CoAlGe (P4/nmm)
functional: PBEsol
density of states within about 0.4 eV of the Fermi level: 0.474 states/eV per atom
spin polarisation near the Fermi level: 11.86 %
largest spin moment on one atom: 0.417 μB

TaNb2C2 (No. 12)
functional: PBEsol
density of states within about 0.4 eV of the Fermi level: 0.399 states/eV per atom

ZrMoN2 (No. 174)
functional: PBEsol
density of states within about 0.4 eV of the Fermi level: 0.201 states/eV per atom
shear modulus (Hill average): 153.4 GPa
Young's modulus (Hill average): 389.6 GPa
elastic constant C11: 465.5 GPa
elastic constant C12: 205.0 GPa
elastic constant C13: 154.0 GPa

Nb2Mo3Si (Cmmm)
functional: HISS
density of states within about 0.4 eV of the Fermi level: 0.469 states/eV per atom
highest zone-centre vibration of the computed cell: 338.0 cm⁻¹
energy of mixing from Nb5Si and Mo5Si in the Cmmm structure: -54.58 meV/atom

Y6Ge3Se2S (No. 12)
functional: TPSS
density of states within about 0.4 eV of the Fermi level: 0.269 states/eV per atom

WGe5C6 (C222), on the lattice of WSi5C6
functional: r²SCAN
density of states within about 0.4 eV of the Fermi level: 0.318 states/eV per atom

AgNi4Sn (No. 216)
functional: r²SCAN+rVV10
density of states within about 0.4 eV of the Fermi level: 1.024 states/eV per atom

NaLi2O9 (No. 44)
functional: SCAN+rVV10
density of states within about 0.4 eV of the Fermi level: 0.237 states/eV per atom

HfZr2Nb6Mo3 (No. 65)
functional: HSE06
density of states within about 0.4 eV of the Fermi level: 0.908 states/eV per atom
energy of mixing from HfNb2Mo and ZrNb2Mo in the P4/mmm structure: 0.505 meV/atom

HfZrTa2Se8 (No. 12)
functional: r²SCAN+D3(BJ)
density of states within about 0.4 eV of the Fermi level: 0.351 states/eV per atom
highest zone-centre vibration of the computed cell: 271.0 cm⁻¹
energy of mixing from HfTaSe4 and ZrTaSe4 in the P-3m1 structure: 0.181 meV/atom

Fe3O4 (No. 227)
functional: LDA
remark: doubtful: the run may have ended in a false, metastable or unconverged electronic or spin state
density of states within about 0.4 eV of the Fermi level: 0.935 states/eV per atom
spin polarisation near the Fermi level: -84.53 %
largest spin moment on one atom: 3.255 μB
experiment: ordered moment 3.6 μB (single crystal, for Fe, 298 K, B (octahedral) site, possibly 1.2% Ti, room temperature uncertain)

Cd2SnSe2Te (No. 12)
functional: TASK
density of states within about 0.4 eV of the Fermi level: 0.113 states/eV per atom

MoWN (No. 59)
functional: HSE06
density of states within about 0.4 eV of the Fermi level: 0.264 states/eV per atom
highest zone-centre vibration of the computed cell: 614.0 cm⁻¹
energy of mixing from Mo2N and W2N in the Pmmn structure: 3.704 meV/atom

Zr2PtSi2 (No. 71)
functional: HSE06
density of states within about 0.4 eV of the Fermi level: 0.420 states/eV per atom

TaTiHf4Si4 (No. 83)
functional: HSE06
density of states within about 0.4 eV of the Fermi level: 0.457 states/eV per atom
highest zone-centre vibration of the computed cell: 445.7 cm⁻¹

VMo2TaS8 (No. 25), shear strain of +3% between the [010] and [100] directions
functional: LDA
density of states within about 0.4 eV of the Fermi level: 0.533 states/eV per atom

Al (No. 166)
functional: r²SCAN
density of states within about 0.4 eV of the Fermi level: 0.209 states/eV per atom

FeSi4 (No. 69)
functional: HSE06
density of states within about 0.4 eV of the Fermi level: 0.253 states/eV per atom

Co4NiPd3Si4 (I-42m), on the lattice of Pt4NiPd3Si4
functional: HSE06
density of states within about 0.4 eV of the Fermi level: 0.223 states/eV per atom
spin polarisation near the Fermi level: 35.34 %
largest spin moment on one atom: 1.794 μB

In2B2As3Sb (No. 8)
functional: SCAN
density of states within about 0.4 eV of the Fermi level: 0.159 states/eV per atom

Ti2NbTa3N6 (No. 146), with the lattice vectors of Ti2NbMo3N6
functional: MS-PBEl
density of states within about 0.4 eV of the Fermi level: 0.353 states/eV per atom

CaYTeSe (No. 8)
functional: r²SCAN
density of states within about 0.4 eV of the Fermi level: 0.397 states/eV per atom

Y2CoPtC (No. 123)
functional: LDA
density of states within about 0.4 eV of the Fermi level: 0.496 states/eV per atom

Cr2MoRh6Pt3 (No. 12)
functional: BLYP
density of states within about 0.4 eV of the Fermi level: 1.058 states/eV per atom
spin polarisation near the Fermi level: 36.43 %
largest spin moment on one atom: 2.448 μB